With GGA-PBEsol, we obtain for Au substituting for Pt (Au_Pt) (site 1 of 3) in Al9CuNi2Pt3 (#156) (1 of 9 replaced) an average DOS within approximately ±0.4 eV of the Fermi level of 0.202 states/eV per atom.
Calculations on Pd substituting for Si in HfNi2Si2 (I4/mmm) (25% Pd) with SG4 yield an average DOS within approximately ±0.4 eV of the Fermi level of 0.707 states/eV per atom.
With GGA-PBEsol, we obtain for a neutral F vacancy (next to 2 Pt) in Pt2PdF9 (P321) (36-atom cell) (remark: doubtful: a missing or small moment may come from starting with too little spin, or none) an average DOS within approximately ±0.4 eV of the Fermi level of 0.445 states/eV per atom.
Calculations on W substituting for Ta (W_Ta) in A15 AuTa3 (#223) (1 of 24 replaced) with HSE yield an average DOS within approximately ±0.4 eV of the Fermi level of 0.873 states/eV per atom.
With GGA-PBEsol, we obtain for a neutral Au vacancy (V_Au) in Heusler AlAu2Sc (supercell of 32 atoms) an average DOS within approximately ±0.4 eV of the Fermi level of 0.450 states/eV per atom.
With GGA-PBEsol, we obtain for Sn substituting for Mn in AlB2-type MnB2 (P6/mmm) (1 in 8) an average DOS within approximately ±0.4 eV of the Fermi level of 0.398 states/eV per atom, a spin polarization around the Fermi energy of -1.35 %, a cell spin magnetic moment of 3.751 μB and a largest single-site spin moment (m_max) of 2.384 μB.
Calculations on Cu4Y (#139) with r²SCAN yield an average DOS within approximately ±0.4 eV of the Fermi level of 0.427 states/eV per atom.
Calculations on Ba4N4ClF (#5) with HSE yield an average DOS within approximately ±0.4 eV of the Fermi level of 0.180 states/eV per atom.
Calculations on Al2CoIr2MnTi2 (#115) with GGA-PBEsol yield an average DOS within approximately ±0.4 eV of the Fermi level of 0.505 states/eV per atom, a spin polarization around the Fermi energy of 19.59 % and a largest single-site spin moment (m_max) of 0.296 μB.
Calculations on neutral interstitial N (N_i) in MoZr2HfN4 (#156) (supercell of 32 atoms) with HSE yield an average DOS within approximately ±0.4 eV of the Fermi level of 0.253 states/eV per atom.
Calculations on In substituting for Ir (In_Ir) (site 2 of 2) in Al16Ir7Ti6 (#225) (1 of 7 replaced) with r²SCAN yield an average DOS within approximately ±0.4 eV of the Fermi level of 0.316 states/eV per atom.
Calculations on Sn substituting for In (Sn_In) in Ga3InAg4La2 (#115) (1 of 4 replaced) with r²SCAN+SOC yield an average DOS within approximately ±0.4 eV of the Fermi level of 0.543 states/eV per atom.
With r²SCAN, we obtain for a neutral Si vacancy (V_Si) (site 2 of 2) in Sn3Si2 (#74) (supercell of 30 atoms) an average DOS within approximately ±0.4 eV of the Fermi level of 0.258 states/eV per atom.
Calculations on Ag substituting for Sb (Ag_Sb) in Hf4SbAs2P (#187) (1 of 4 replaced) with GGA-PBEsol yield an average DOS within approximately ±0.4 eV of the Fermi level of 0.361 states/eV per atom.
Calculations on In substituting for Ni (In_Ni) in L12 FeNi3 (#221) (16.7% In substitution) with MS-PBEl yield an average DOS within approximately ±0.4 eV of the Fermi level of 0.847 states/eV per atom, a spin polarization around the Fermi energy of -63.17 %, a cell spin magnetic moment of 9.21 μB and a largest single-site spin moment (m_max) of 2.981 μB.
Calculations on Ni5Ti5Ge6 (#6) with BEEF-vdW yield an average DOS within approximately ±0.4 eV of the Fermi level of 0.700 states/eV per atom.
With AM05, we obtain for Ag substituting for Ti in FeB-type TiSi (Pnma) (1 in 16) an average DOS within approximately ±0.4 eV of the Fermi level of 0.470 states/eV per atom.
With r²SCAN, we obtain for ZnNi9Ti2 (#123) (remark: doubtful) an average DOS within approximately ±0.4 eV of the Fermi level of 0.599 states/eV per atom.
Calculations on Cl substituting for O in Sc2AsO (R-3m) (25% Cl) with r²SCAN yield an average DOS within approximately ±0.4 eV of the Fermi level of 0.384 states/eV per atom.
Calculations on SnAg6Sb (#123) with HSEsol yield an average DOS within approximately ±0.4 eV of the Fermi level of 0.236 states/eV per atom.
With DFT-LDA, we obtain for InCuZr (#216) an average DOS within approximately ±0.4 eV of the Fermi level of 0.306 states/eV per atom.
With HSE, we obtain for Gd substituting for Y (Gd_Y) (15-fold site) in Y5Si3 (#193) (1 of 20 replaced) an average DOS within approximately ±0.4 eV of the Fermi level of 0.430 states/eV per atom, a spin polarization around the Fermi energy of 3.56 %, a cell spin magnetic moment of 8.054 μB and a largest single-site spin moment (m_max) of 7.237 μB.
With r²SCAN, we obtain for Pd7MnCa2P3 (#119) an average DOS within approximately ±0.4 eV of the Fermi level of 0.380 states/eV per atom, a spin polarization around the Fermi energy of 4.78 % and a largest single-site spin moment (m_max) of 4.256 μB.
With HISS, we obtain for SnPtLa (#157) an average DOS within approximately ±0.4 eV of the Fermi level of 0.228 states/eV per atom.
Calculations on TaVMnOs (I4/mmm) with r²SCAN yield an average DOS within approximately ±0.4 eV of the Fermi level of 0.860 states/eV per atom and a mixing energy relative to Ta2MnOs and V2MnOs in the P4/mmm structure of 38.82 meV atom⁻¹.
With HSE, we obtain for Li substituting for Ga (10-fold site) in BaZn2Ga6 (P4/mmm) (1 in 24) an average DOS within approximately ±0.4 eV of the Fermi level of 0.289 states/eV per atom.
Calculations on neutral Ti on the In site (Ti_In) in InTi3 (#223) (supercell of 32 atoms) with HSE yield an average DOS within approximately ±0.4 eV of the Fermi level of 0.851 states/eV per atom.
Calculations on Ca2Y3S6 (C2/m) with HSE (remark: doubtful) yield an average DOS within approximately ±0.4 eV of the Fermi level of 0.216 states/eV per atom.
Calculations on IrTa (#51) with HISS yield an average DOS within approximately ±0.4 eV of the Fermi level of 0.592 states/eV per atom.
Calculations on a neutral C interstitial in La3YGa4 (P4/mmm) (32-atom cell) with HSE yield an average DOS within approximately ±0.4 eV of the Fermi level of 0.426 states/eV per atom.
Calculations on a neutral Ta vacancy (Vac_Ta) (next to 5 Si, 6 Ta and 4 V) in V5Ta5Si6 (#38) (supercell of 32 atoms) with GGA-PBEsol yield an average DOS within approximately ±0.4 eV of the Fermi level of 0.685 states/eV per atom.
With BEEF-vdW, we obtain for Ir substituting for Co (Ir_Co) (next to 5 Co, 2 Nb and 6 Ti) in Co6NbTi5 (#12) (1 of 12 replaced) an average DOS within approximately ±0.4 eV of the Fermi level of 0.917 states/eV per atom.